Calculated properties

According to r²SCAN, GaZrHf4 (C2/m) has a Hf 5d PDOS at E_F (states/eV/Hf atom) of 0.83, a Zr 4d PDOS at E_F (states/eV/Zr atom) of 1.01, a Ga 4s PDOS at E_F (states/eV/Ga atom) of 0.040 and a Ga 4p PDOS at E_F (states/eV/Ga atom) of 0.19.
At the r²SCAN level, Sc8As3Se4 (C2/m) shows a Sc 3d PDOS at E_F (states/eV/Sc atom) of 0.75, an As 4s PDOS at E_F (states/eV/As atom) of 0.003, an As 4p PDOS at E_F (states/eV/As atom) of 0.073 and a Se 4p PDOS at E_F (states/eV/Se atom) of 0.052.
According to r²SCAN, Al6Ir5Fe (Cmmm) has a Fe 3d PDOS at E_F (states/eV/Fe atom) of 0.22, an Ir 5d PDOS at E_F (states/eV/Ir atom) of 0.11 and an Al 3p PDOS at E_F (states/eV/Al atom) of 0.055.
According to r²SCAN, Pd5Sr2Si4 (Cmce) has a Sr 4d PDOS at E_F (states/eV/Sr atom) of 0.40, a Pd 4d PDOS at E_F (states/eV/Pd atom) of 0.22 and a Si 3p PDOS at E_F (states/eV/Si atom) of 0.37.
At the r²SCAN level, Ga2ZnRh4Mn (P4/mmm) shows a Mn 3d PDOS at E_F (states/eV/Mn atom) of 0.33, a Rh 4d PDOS at E_F (states/eV/Rh atom) of 0.55, a Zn 3d PDOS at E_F (states/eV/Zn atom) of 0.012, a Ga 4s PDOS at E_F (states/eV/Ga atom) of 0.029 and a Ga 4p PDOS at E_F (states/eV/Ga atom) of 0.13.
At the r²SCAN level, Ag2Zn3Al2 (C2/m) shows an Ag 4d PDOS at E_F (states/eV/Ag atom) of 0.057, a Zn 3d PDOS at E_F (states/eV/Zn atom) of 0.008 and an Al 3p PDOS at E_F (states/eV/Al atom) of 0.32.
At the r²SCAN level, Zn8Ir4Sr (I4/mmm) shows a Sr 4d PDOS at E_F (states/eV/Sr atom) of 0.34, an Ir 5d PDOS at E_F (states/eV/Ir atom) of 0.54 and a Zn 3d PDOS at E_F (states/eV/Zn atom) of 0.014.
According to r²SCAN, NiNbSb (Pnma) has a Nb 4d PDOS at E_F (states/eV/Nb atom) of 0.22, a Ni 3d PDOS at E_F (states/eV/Ni atom) of 0.081, a Sb 5s PDOS at E_F (states/eV/Sb atom) of 0.004 and a Sb 5p PDOS at E_F (states/eV/Sb atom) of 0.025.